First-principles data

amorphous Al2O3 with 7.2 F atoms/nm², surface Al atom (bonded to 2 F and 3 O; 1.5 Å below the surface's top heavy atom); HSE06 ΔSCF on r2SCAN+rVV10 geometries (remark: its lab check passed, but had no case like this; one small patch, and a learned potential made the glass; the surface is metastable, as it has a lower form); XPS chemical shift of Al 2p3/2 from the substrate component -0.10 eV
bare (10-10) face of AlN, surface Al atom (bonded to 3 N, and to O of the adsorbate; 0.1 Å below the adsorbate-free surface's top heavy atom) beside intact adsorbed H2O2, adsorbed at a surface density of 1.08 × 10¹⁴ per cm²; r2SCAN ΔSCF on r2SCAN+rVV10 geometries (remark: its lab check passed, but had no case like this; at best metastable, as a reacted form is lower); XPS chemical shift of Al 2p3/2 from the substrate component 0.56 eV; ΔBE_initial(Al 2p3/2) vs. substrate peak 0.28 eV; Al 2p3/2 final-state shift vs. the substrate line 0.28 eV